We ran r2SCAN on an O vacancy holding one H (charge -1; with two electrons trapped on metals) in amorphous InGaZnO4 of low density (5.24 g/cm³) (remark: not checked against measurements; a learned potential made the glass; with the core hole its sign may differ; some sites may ionize in a larger cell; some sites include a lasting rearrangement of the glass; most sites are probably less stable than at charge +1) and found that its spread (1σ) of the initial-state O 1s BE shift among 30 sites, each the average over O atoms within 4 Å of the defect, relative to the same atoms in the defect-free structure is 0.11 eV.
We ran r2SCAN on diffusion of Mo within the plane of the Σ3 (111)/[1-10] symmetric tilt GB of FCC Ir (remark: this method missed its lab check) and found that its Q along [1-10] (formation + migration) is 3.84 eV, its Q along [11-2] (formation + migration) is 3.84 eV, its minimum activation energy over directions, referenced to bulk diffusion is -0.79 eV and its lowest grain-boundary diffusion activation energy relative to bulk, including the segregation energy is -0.87 eV.
We ran ωB97M-V/SMD//B3LYP-D4 on HF-induced splitting of Hf(OH)3-OHf(OH)3 (HfO2 model cluster) at its Hf–O bond under aqueous conditions (plus 2 explicit H2O, etchant conc. 1 M, route beginning with attachment of the incoming group to the metal) (remark: this method missed its lab check; includes the metal's uptake of water; the metal may hold too few waters; forms with a further bridge, which can be much lower, were left out) and found that its relative electronic energy of the pre-reactive complex (separated reactants set to zero) is -120.6 kJ/mol, its ΔE_elec of TS1 (Hf–F formation, H transfer) vs. separated reactants is -103.7 kJ/mol, its electronic energy change from separated reactants to the intermediate in which the metal has gained a ligand other than water and the bond is still intact is -198.9 kJ/mol, its Eel(TS2, Hf–O cleavage) − Eel(separated reactants) is -138.4 kJ/mol and its ΔEel(separated reactants → product complex) is -143.3 kJ/mol.
When Ag on Sb's site in stibnite Sb2S3 (Pnma) (on the 4c site with 6 S neighbours at a mean 2.84 Å, with the pure elements as reservoirs) is calculated with HSE06 (remark: a lower state may be missing; not checked against measurements), the defect formation enthalpy with the Fermi energy at midgap is 0.53 eV, the favored charge state for the Fermi level at the gap center is -2 e, the defect formation energy of the +2 charge state for EF at the valence band edge is 0.82 eV, the defect formation energy of the 0 charge state for EF at the valence band edge is 1.28 eV, the defect formation energy of the -2 charge state for EF at the valence band edge is 2.37 eV and the defect formation energy of the -4 charge state for EF at the valence band edge is 5.72 eV.
When the Hf–Hf complex (Hf_Si–Hf_Si) in beta-Si3N4 (#176) (charge -1, spin 1/2, about C1 symmetry, nucleus: Hf with 5 N at 1.98 to 2.79 Å, part of the defect and with the most spin, mean of 2 alike) is calculated with r2SCAN on HSE06 geometries (remark: hardly checked against measurements for such a metal; the orbital term is left out, and may be large; the isotropic part lacks core polarization), the isotropic hyperfine coupling constant of ¹⁷⁷Hf is 38.3 MHz and the dipolar ¹⁷⁷Hf hyperfine coupling constant T (A∥ = a_iso + 2T) is 15.2 MHz.
We ran LAK with a full core hole on r2SCAN geometries on an O atom (of a hydroxyl; neighbours In at 2.22 Å (which has 5 O), In at 2.23 Å (5 O), In at 2.23 Å (6 O); H at 1.019 Å; 1.02 Å from the defect) at interstitial H (charge +1; as a hydroxyl; nearest metals Ga at 2.4 Å, In at 2.6 Å, In at 2.6 Å, In at 2.7 Å and In at 2.9 Å) in a-InGaO (In:Ga = 1:1) (broadened by 1 eV, energy scale aligned to the experimental peak of ZnO) (remark: not checked against measurements; a learned potential made the glass) and found that its O K-edge absorption cross section at the 1st of 4 peaks is 0.86 Mb, its maximum cross-section σ_max of O K-edge absorption peak 2 of 4 is 1.13 Mb, its absolute height of the 3rd of 4 oxygen K-edge absorption peaks is 1.16 Mb and its O K-edge XAS peak cross-section (peak 4 of 4) is 0.42 Mb.
When N replacing O in anatase TiO2 (overall spin moment 1 μB when the defect charge is +6, 0 μB when it is +5, metastable arrangement when it is +5) is calculated with r2SCAN (remark: it has rearranged away from the named sites; one charge is never the lowest (negative U); an unsure charge correction; the host also self-traps holes; from an extrapolated curve; such barriers missed their lab check, and real ones can be far lower), the height of the crossing point above the initial-state minimum in the configuration coordinate diagram, hole capture at q = +5 is 0.06 eV and the non-radiative hole-capture barrier by Marcus theory, starting from charge state +5 is 0.07 eV.
When SiH3CH3/Si-terminated Mo3Si(110) with an Br precoverage of 7.4 nm⁻² (surface cell area 1.35 nm²) is calculated with rev-vdW-DF2 (remark: this method missed its lab check on clean surfaces; it binds differently on the clean surface), the E_ads − E_ads(clean surface), positive if weaker is 1.20 eV.
When the reaction Mo((CH3)3CN)2Cl2* → Mo((CH3)3CN)2Cl* + Cl* on Mo(110) precovered with 11.4 H per nm² (1.75 nm² cell) is calculated with optB88-vdW//rev-vdW-DF2 (remark: the same calculation in rev-vdW-DF2 missed its lab check on clean surfaces' barriers; the barrier may be too high, as the path starts above the reactants' lowest state), the activation barrier relative to the adsorbed reactant is 0.55 eV and the energy of the activated complex relative to the reactant in the gas phase is -3.70 eV.
We ran LAK on r2SCAN geometries on a Ga atom (neighbours O at 1.91, 1.93, 1.94 and 2.08 Å; H at 1.68 Å; nearest metal In at 2.96 Å; 1.58 Å from the defect) at an O vacancy holding one H (charge 0; as H on metal; the missing O was bonded to 2 In and 1 Ga; nearest metals Ga at 1.6 Å, In at 1.7 Å, Ga at 3.3 Å, In at 3.4 Å and Zn at 3.5 Å) in a-In–Ga–Zn–O with cation ratio In:Ga:Zn = 2:1:2 (remark: not checked against measurements; a learned potential made the glass; it may ionize in a larger cell; the isotropic part lacks core polarization; this form is never the stable one in HSE06) and found that its ⁶⁹Ga isotropic hyperfine coupling constant is -132 MHz, its gallium-69 principal hyperfine value of least magnitude is -117 MHz, its intermediate-magnitude ⁶⁹Ga A-tensor principal component is -140 MHz and its largest-magnitude principal value of the ⁶⁹Ga hyperfine tensor is -140 MHz.
When interstitial O in amorphous In-Ga-Zn-O with an In:Ga:Zn atomic ratio of 1:1:4 (charge 0, as a peroxide ion, with O bonded to Zn at 2.00 Å, In at 2.20 Å, and O bonded to Zn at 1.97 Å, Zn at 1.99 Å) is calculated with r2SCAN (remark: a learned potential made the glass), the bond distance R_O–O is 1.496 Å, the highest harmonic wavenumber of the defect with the host atoms frozen is 857 1/cm and the average Bader charge of those O atoms is -0.71 e.
When F-covered α-quartz SiO2(0001) (9.7 F nm⁻²) with 2.8 HF nm⁻² adsorbed (1.44 nm² surface cell) is calculated with HSE06//r2SCAN+rVV10 (remark: a rebuilt layer, which a real surface needn't reach), the vacuum-referenced VBM of the slab's upper half is -10.23 eV and the conduction band minimum of the slab's upper half relative to vacuum is -1.91 eV.
We ran RPBE//rev-vdW-DF2 on the reaction SiH3CH3* → SiH2CH3* + H* on Si-terminated tetragonal WSi2(112) precovered with 18.5 W per nm² (1.24 nm² cell) (remark: an adsorbed state may be short-lived; it may split as it lands; the barrier may be far too high, as the path may not begin at the reactant's lowest pose; the layer is metastable; the barrier may be far too high, as the top wasn't joined to the reactant; no saddle, as the path falls straight to the products) and found that its energy barrier of the proposed pathway from the adsorbed reactant is 0.58 eV.
When a Si atom (bonded to 4 O at 1.58 to 1.68 Å; 2.8 Å from the defect's centre; 1.5 Å into the amorphous SiO2 from the SiO2/HfO2 interface nearest the channel's upper face) at an O vacancy (charge +2; 0.6 Å into the amorphous SiO2 from the SiO2/HfO2 interface nearest the channel's upper face) in a stack of HfO2/SiO2 (IL)/Si(110) is calculated with HSE06 ΔSCF (remark: atoms' shifts narrowly missed their lab check; one small model of the interface; includes a wider rearrangement of the stack; the frozen core made Si's shifts 12% too large in test molecules), the ΔEB(Si 2p) relative to the same atom in the defect-free system is 1.16 eV.
We ran G0W0@ωB97X-D3(BJ)//ωB97X-D3(BJ) on gaseous Ta(NEt)F3 (name: (ethylimido)trifluorotantalum) (remark: not checked against measurements) and found that its IE of occupied level 1, numbered from the top with degenerate levels merged is 10.2 eV, its IE of occupied level 2, numbered from the top with degenerate levels merged is 13.4 eV, its IE of occupied level 3, numbered from the top with degenerate levels merged is 13.5 eV, its IE of occupied level 4, numbered from the top with degenerate levels merged is 14.0 eV, its IE of occupied level 5, numbered from the top with degenerate levels merged is 15.1 eV and its IE of occupied level 6, numbered from the top with degenerate levels merged is 15.2 eV.
We ran ωB97M-V/C-PCM//B3LYP-D4 on the rupture of the Si–Cl bond of the post-halogen-etch silicon model cluster Si(SiH3)3–Cl by HF(aq) (6 additional explicit H₂O, etchant at 1 mol L⁻¹, associative reaction path) (remark: this method missed its lab check) and found that its reactant-complex free energy at 25 °C, referenced to the free reactants is 34.0 kJ/mol, its Gibbs free energy change for forming the intermediate adduct from the separated reactants at 25 °C is 10.3 kJ/mol and its ΔG of the product complex vs. separated reactants (25 °C) is -4.9 kJ/mol.